Simulation summary

Cu2ZnSnS2Se2 (space group Fmm2)
functional: HSE06 hybrid DFT
formation energy: -0.6 eV atom⁻¹